At the derived from AMSET without the carriers' screening of phonons (r²SCAN's bands fitted to HSE06's, with spin-orbit coupling), and from the phonons' Boltzmann equation (r²SCAN+rVV10) level, AcN in P63mc shows a figure of merit zT at 600 K and optimal hole doping, with κl scaled from its 300 K value of 0.0402.

According to derived from AMSET without the carriers' screening of phonons (r²SCAN's bands fitted to HSE06's, with spin-orbit coupling), and from the phonons' Boltzmann equation (r²SCAN+rVV10), Mg₃TeSe₂ in Cmc2₁ (temperature: 600, bands: hse06, carriers: holes, doping: 19) has a figure of merit zT at 600 K and optimal hole doping, with κl scaled from its 300 K value of 0.0407.

At the derived from AMSET without the carriers' screening of phonons (r²SCAN's bands fitted to HSE06's, with spin-orbit coupling), and from the phonons' Boltzmann equation (r²SCAN) level, AlNa₃P₂ in Ibam shows a figure of merit zT at 600 K and optimal hole doping, with κl scaled from its 300 K value of 0.411.

According to derived from AMSET without the carriers' screening of phonons (r²SCAN's bands fitted to HSE06's, with spin-orbit coupling), and from the phonons' Boltzmann equation (r²SCAN), chalcopyrite copper aluminum selenide in I4̄2d has a figure of merit zT at 600 K and optimal hole doping, with κl scaled from its 300 K value of 0.285.

At the derived from AMSET without the carriers' screening of phonons (r²SCAN's bands fitted to HSE06's, with spin-orbit coupling), and from the phonons' Boltzmann equation (r²SCAN) level, chalcopyrite copper thiogallate shows a figure of merit zT at 600 K and optimal hole doping, with κl scaled from its 300 K value of 0.217.

At the derived from AMSET without the carriers' screening of phonons (r²SCAN's bands fitted to HSE06's, with spin-orbit coupling), and from the phonons' Boltzmann equation (r²SCAN+rVV10) level, ZnSrOSe in P6₃mc shows a figure of merit zT at 600 K and optimal hole doping, with κl scaled from its 300 K value of 0.080.

According to derived from AMSET without the carriers' screening of phonons (r²SCAN's bands fitted to HSE06's, with spin-orbit coupling), and from the phonons' Boltzmann equation (r²SCAN), orthorhombic perovskite bismuth indate in Pna2₁ has a figure of merit zT at 600 K and optimal hole doping, with κl scaled from its 300 K value of 0.103.

According to derived from AMSET without the carriers' screening of phonons (r²SCAN's bands fitted to HSE06's, with spin-orbit coupling), and from the phonons' Boltzmann equation (r²SCAN), CdNa₂TeS in P3m1 has a figure of merit zT at 600 K and optimal hole doping, with κl scaled from its 300 K value of 0.297.

According to derived from AMSET without the carriers' screening of phonons (r²SCAN's bands fitted to HSE06's, with spin-orbit coupling), and from the phonons' Boltzmann equation (r²SCAN+rVV10), Zn₂TeS in Cm has a figure of merit zT at 600 K and optimal hole doping, with κl scaled from its 300 K value of 0.128.

At the derived from AMSET without the carriers' screening of phonons (r²SCAN's bands fitted to HSE06's, with spin-orbit coupling), and from the phonons' Boltzmann equation (r²SCAN) level, chalcopyrite zinc silicon diarsenide in I4̄2d shows a figure of merit zT at 600 K and optimal hole doping, with κl scaled from its 300 K value of 0.18.

At the derived from AMSET without the carriers' screening of phonons (r²SCAN's bands fitted to HSE06's, with spin-orbit coupling), and from the phonons' Boltzmann equation (r²SCAN) level, InCdPS in R3m shows a figure of merit zT at 600 K and optimal hole doping, with κl scaled from its 300 K value of 0.092.

According to derived from AMSET without the carriers' screening of phonons (r²SCAN's bands fitted to HSE06's, with spin-orbit coupling), and from the phonons' Boltzmann equation (r²SCAN), GaIn₃P₄ in P4̄3m has a figure of merit zT at 600 K and optimal hole doping, with κl scaled from its 300 K value of 0.112.

According to derived from AMSET without the carriers' screening of phonons (r²SCAN's bands fitted to HSE06's, with spin-orbit coupling), and from the phonons' Boltzmann equation (r²SCAN+rVV10), Al2GeS in I-42d has a figure of merit zT at 600 K and optimal hole doping, with κl scaled from its 300 K value of 0.213.

According to derived from AMSET without the carriers' screening of phonons (r²SCAN's bands fitted to HSE06's, with spin-orbit coupling), and from the phonons' Boltzmann equation (r²SCAN+rVV10), ZnMg₂S₃ in Cmc2₁ (temperature: 300) has a figure of merit zT at 600 K and optimal hole doping, with κl scaled from its 300 K value of 0.065.

According to derived from AMSET without the carriers' screening of phonons (r²SCAN's bands fitted to HSE06's, with spin-orbit coupling), and from the phonons' Boltzmann equation (r²SCAN+rVV10), AlGaAg₂Te₄ in I4̄ has a figure of merit zT at 600 K and optimal hole doping, with κl scaled from its 300 K value of 0.739.

At the derived from AMSET without the carriers' screening of phonons (r²SCAN's bands fitted to HSE06's, with spin-orbit coupling), and from the phonons' Boltzmann equation (r²SCAN) level, CdBeS2 in I-42d shows a figure of merit zT at 600 K and optimal hole doping, with κl scaled from its 300 K value of 0.135.

According to derived from AMSET without the carriers' screening of phonons (r²SCAN's bands fitted to HSE06's, with spin-orbit coupling), and from the phonons' Boltzmann equation (r²SCAN+rVV10), Al₄CdSb₄S in R3m has a figure of merit zT at 600 K and optimal hole doping, with κl scaled from its 300 K value of 0.069.

At the derived from AMSET without the carriers' screening of phonons (r²SCAN's bands fitted to HSE06's, with spin-orbit coupling), and from the phonons' Boltzmann equation (r²SCAN+rVV10) level, pyrite-type MgSe₂ shows a figure of merit zT at 600 K and optimal hole doping, with κl scaled from its 300 K value of 0.292.

At the derived from AMSET without the carriers' screening of phonons (r²SCAN's bands fitted to HSE06's, with spin-orbit coupling), and from the phonons' Boltzmann equation (r²SCAN+rVV10) level, Ag2In2Te3S in C2 shows a figure of merit zT at 600 K and optimal hole doping, with κl scaled from its 300 K value of 0.973.

At the derived from AMSET without the carriers' screening of phonons (r²SCAN's bands fitted to HSE06's, with spin-orbit coupling), and from the phonons' Boltzmann equation (r²SCAN) level, Ta₈RaO₁₄ in Pbam shows a figure of merit zT at 600 K and optimal hole doping, with κl scaled from its 300 K value of 0.0174.

At the derived from AMSET without the carriers' screening of phonons (r²SCAN's bands fitted to HSE06's, with spin-orbit coupling), and from the phonons' Boltzmann equation (r²SCAN+rVV10) level, beta-lithium metagallate shows a figure of merit zT at 600 K and optimal hole doping, with κl scaled from its 300 K value of 0.0187.

According to derived from AMSET without the carriers' screening of phonons (r²SCAN's bands fitted to HSE06's, with spin-orbit coupling), and from the phonons' Boltzmann equation (r²SCAN), InCu₂BSe₄ in I4̄ has a figure of merit zT at 600 K and optimal hole doping, with κl scaled from its 300 K value of 0.539.

According to derived from AMSET without the carriers' screening of phonons (r²SCAN's bands fitted to HSE06's, with spin-orbit coupling), and from the phonons' Boltzmann equation (r²SCAN+rVV10), GeSi₂Se₆ in C2/c has a figure of merit zT at 600 K and optimal hole doping, with κl scaled from its 300 K value of 0.254.

According to derived from AMSET without the carriers' screening of phonons (r²SCAN's bands fitted to HSE06's, with spin-orbit coupling), and from the phonons' Boltzmann equation (r²SCAN+rVV10), defect chalcopyrite zinc gallium sulfide in I4̄ has a figure of merit zT at 600 K and optimal hole doping, with κl scaled from its 300 K value of 0.121.